Formula, Space group, Functional, Remark, Mixing energy relative to K2SnO3 and K2SiO3 in the Pnma structure [meV per atom]
monoclinic K8O12SiSn3, "Pm, No. 6", r2SCAN meta-GGA, doubtful: the cell and its end members may not have kept one structure, 27.77